DFT results

free-standing (111) slab of polar orthorhombic (Pca21) Hf0.5Zr0.5O2 with 6 cation layers, polar axis c, Hf and Zr in alternate planes, with 1 × (OH⁻ added on the positive face and H⁺ added on the negative face), doped with 2 Y for Hf and 1 O vacancy per 45 Å² cell, dopants in the outermost cation layer at the polarization's positive face
functional: LDA on r²SCAN+rVV10 geometries
remark: not checked against measurements; includes a lasting rearrangement of the host
dopant solution energy (bixbyite Y2O3 consumed, monoclinic HfO2 formed): -0.901 eV per Y

free-standing (001) slab of polar orthorhombic (Pca21) ZrO2 with 6 cation layers, polar c axis, 1×2 supercell, 2 OH⁻ adsorbed on the positive surface and as many H⁺ on the negative, 2 Y substituting for Zr and 1 O vacancy, all per 53 Å² cell, dopants in the central layers
functional: one-shot HSE06 on r²SCAN+rVV10 orbitals and geometries
remark: not checked against measurements; the doped film is only metastable; includes a rearrangement of a face
dopant solution energy (bixbyite Y2O3 consumed, monoclinic ZrO2 formed): -0.131 eV per Y

a free-standing (101) film of 6 cation layers cut from anatase (I41/amd) TiO2, 2×1 cell, bare, doped with 1 Y for Ti and 1 interstitial H per 39 Å² cell, dopants in the middle layers
functional: r²SCAN on r²SCAN+rVV10 geometries
remark: not checked against measurements
solution energy (taking up bixbyite Y2O3 and H2O and giving off rutile TiO2): 0.648 eV per Y
absolute change in vacuum-level offset upon doping: 0.14 eV